Simulation summary

Rb$_4$CuAgP$_2$ in C2/m, monoclinic / r2SCAN+rVV10 / magnitude of the Cu quadrupole coupling constant: 52.5 MHz / frequency of the uppermost Cu NQR line: 26.2 MHz / electric field gradient V$_{zz}$ at Ag: -23.9 ×10²¹ V/m² / asymmetry parameter η of the Ag EFG tensor: 0.07 / electric field gradient V$_{zz}$ at P: 2.38 ×10²¹ V/m² / asymmetry parameter η of the P EFG tensor: 0.08
dialuminum triselenide (Al$_2$Se$_3$) in Cc, monoclinic / r2SCAN+rVV10 / m$_e$* along [101]: 0.27 m_e / effective electron mass in the b direction: 0.48 m_e / m$_e$* along [10$\bar{1}$]: 0.58 m_e
TlPbAlF$_6$ in Imma, orthorhombic / r²SCAN / electron effective mass along c: 0.55 m_e / electron effective mass along the a axis: 1.0 m_e / effective electron mass in the b direction: 1.5 m_e
Sc$_8$RuSn$_2$ in Immm, orthorhombic / r²SCAN / scandium 3d occupation number per atom: 1.9 / centroid of the occupied Sc 3d PDOS (E$_F$ = 0): -1.54 eV / ruthenium 4d occupation number per atom: 7.5 / centroid of the occupied Ru 4d PDOS (E$_F$ = 0): -2.53 eV / tin 5s occupation number per atom: 1.4 / centroid of the occupied Sn 5s PDOS (E$_F$ = 0): -8.10 eV
EuCoGe3 in I4mm / r²SCAN / calculated bandgap: 0.00 eV
ScHfRuRh in F$\bar{4}$3m, cubic / r²SCAN / scandium 3d occupation number per atom: 1.8 / centroid of the occupied Sc 3d PDOS (E$_F$ = 0): -2.79 eV / hafnium 5d occupation number per atom: 2.8 / centroid of the occupied Hf 5d PDOS (E$_F$ = 0): -3.06 eV / ruthenium 4d occupation number per atom: 7.5 / centroid of the occupied Ru 4d PDOS (E$_F$ = 0): -2.59 eV
Y$_3$Au$_2$Al$_3$ in P$\bar{6}$2m, hexagonal / r²SCAN / wavelength of the dip in R(λ): 410 nm / reflectivity at the bottom of the spectral dip: 45 %
LaEuZr$_2$O$_7$ in Imma, orthorhombic / r²SCAN / nearest-neighbour bond length d(Zr–O): 2.09 Å / nearest-neighbour bond length d(Eu–O): 2.27 Å / nearest-neighbour bond length d(La–O): 2.37 Å
Rb3NaIrO4 in C2/c / r²SCAN / net magnetic moment μ: 0.00 μB per atom
RhGe13Si17P in Pm / r²SCAN / mean atomic volume: 20.9 Å3/atom
Bi$_2$ZnPdO$_6$ in R3, rhombohedral / r²SCAN / ΔE$_{hull}$: 40 meV/atom / atomisation energy per atom: 3.82 eV/atom / density: 9.00 g/cm3 / DFT+SOC formation energy: -1.011 eV/atom
NaCuTiO$_3$ in Pnma, orthorhombic / r²SCAN / Bader partial charge averaged over Na sites: 0.87 e / Bader partial charge averaged over Cu sites: 0.56 e / Bader partial charge averaged over Ti sites: 2.30 e / Bader partial charge averaged over O sites: -1.24 e